According to r²SCAN, an In atom (neighbours O at 2.02, 2.06, 2.09 and 2.10 Å; nearest metal In at 3.08 Å; 2.66 Å from the defect) at an O vacancy (charge +1; the missing O was bonded to 1 In and 2 Zn; nearest metals Zn at 1.9 Å, Zn at 2.0 Å, In at 2.7 Å, Ga at 3.6 Å and Zn at 3.6 Å) in amorphous InGaZnO4 (cooled at 270 K/ps) (remark: not checked against measurements; a learned potential made the glass; this method's Ga and In couplings were 30 to 70% too small in two measured radicals; the isotropic part lacks core polarization; this form is never the stable one in HSE06) has an isotropic hyperfine constant A_iso of ¹¹⁵In of 48.2 MHz, a ¹¹⁵In HFCC (smallest-magnitude principal component) of 45.2 MHz, a ¹¹⁵In HFCC (intermediate-magnitude principal component) of 46.3 MHz and a largest-magnitude eigenvalue of the In-115 hyperfine matrix of 53.1 MHz.